First-principles data

| compound | symmetry | case | method | remark | result |
|---|---|---|---|---|---|
| orthorhombic ordered In0.25Ga0.75As | Amm2 | - | HSE | doubtful: two programs disagree under PBEsol | density 5.048 g/cm³ |
| Y8SiAs4S3 | R-3m | neutral As vacancy (site 1 of 2), 32-atom cell | r²SCAN+SOC | - | density of states within about 0.4 eV of the Fermi level 0.286 states/eV per atom |
| hexagonal VNiGa | P6_3/mmc | neutral Ga_Ni, 36-atom host supercell | GGA-PBEsol | - | density of states within about 0.4 eV of the Fermi level 1.058 states/eV per atom |
| orthorhombic Zr6N2O | Pnnm | (001) slab, 4.9 Å thick film | HISS | - | calculated band gap 0.00 eV |
| LaPd2Ga2 | P4/nmm | (100) surface, 4.4 Å film | GGA-PBEsol | - | work function 4.00 eV |
| tetragonal Hf4AlP | I422 | - | HSE | - | calculated band gap 0.00 eV |
| monoclinic ordered AgTe0.5S1.5 | Cc | (010) slab, 11.4 Å thick film | HISS+SOC | doubtful: it includes the strain energy of another functional's geometry | surface energy 0.25 J/m2 |
| tetragonal Ta4NbC4 | I4/m | (001) slab, 4.4 Å thick film | HISS+SOC | - | calculated band gap 0.00 eV |